{"compound": "AgBiW2O8", "space_group": "C2/m", "system": "(110) surface", "method": "HSE06, with the vacuum from r²SCAN+rVV10", "IP (HSE06) [eV]": 7.31, "depth of the HSE06 conduction band edge below the vacuum level at the most stable surface [eV]": 3.45}
{"compound": "Al1 Cu1 Zr2", "space_group": "#225", "method": "DFT (r2SCAN)", "theoretical density [g/cm3]": 6.17, "ΔE vs. competing phases [meV/atom]": 99, "energy of cohesion [eV/atom]": 4.99, "DOS at E_F [per eV per atom]": 0.24}
{"compound": "Ba3Bi2O", "space_group": "Pbam", "method": "r²SCAN+rVV10", "formation energy [eV/atom]": -1.69}
{"compound": "Hg7 Mg8 O16 Si1", "space_group": "#12", "method": "B3LYP", "net magnetization [μ_B/atom]": 0.00}
{"compound": "Ba4 Nb2 O9", "space_group": "#150", "method": "HSEsol", "calculated band-gap energy [eV]": 5.27}
{"compound": "kesterite Cu2ZnGeTe4", "system": "ISPIN = 1", "method": "hybrid DFT (HSE06)", "formation energy [eV/atom]": -0.31}
{"compound": "Mg1 Sc4", "space_group": "#139", "method": "r²SCAN+rVV10", "modulus of rigidity (G) [GPa]": 32, "tensile modulus [GPa]": 81}
{"compound": "Mg1 Si1", "space_group": "#11", "system": "C_i defect", "method": "DFT (r2SCAN)", "binding energy of an extra carbon atom to the host lattice [eV]": -1.34, "partial atomic volume of a single added C atom [Å3]": 0.2, "net spin moment change of the simulation cell after inserting one carbon atom [μB]": 0.00}